At the PBEsol level, LaLuCO in R3m, no. 160 (under uniaxial strain of +3% in the [0001] direction) shows a lattice parameter a of 3.526 Å, a length of lattice vector c of 18.13 Å, a density of 8.724 g/cm³, an average nearest-neighbor distance ⟨d_NN⟩ of 2.438 Å, a distance from carbon to the closest atom in its first coordination shell of 2.480 Å and a distance from C to its farthest first-shell neighbor of 2.506 Å.
According to MACE-MPA-0 (machine-learned potential), the yttrium scandium indium nitride YSc2In2N5 in Cm, no. 8 (ε_biax = -1% in the (001) plane) has an E_strain of 2.661 meV atom⁻¹ and an avg. in-plane stress (+ = tension) of -3.434 GPa.
According to PBE+U, the calcium platinum vanadium oxide Ca3PtVO6 in R-3c, no. 167 has a magnetic moment of 0.00 μ_B/atom.
At the WC level, the strontium zirconium titanium oxide Sr2ZrTiO6 in Pmm2, no. 25 (under 4 GPa pressure) (remark: doubtful) shows a m_h* (harmonic average over directions) of 1.305 m0.